Within rVV10, trigonal ordered AlTe0.25Se0.25S0.5 in P3m1 (at p = 1.5 GPa) (remark: doubtful) is found to have an electron band mass of 0.59 m0.
tetragonal CdInGaSe4 in I-4 (ε_biax = -3% in the (110) plane) was studied in GLLB-SC, where its electron band mass equals 0.15 m0.
Within DFT-PBEsol, KBiHf2O6 in Amm2 (at 15 GPa) (remark: doubtful) is found to have an electron band mass of 0.53 m0.
Lu2GaAlO6 in R3 was studied in DFT-PBE, where its electron band mass equals 0.38 m0.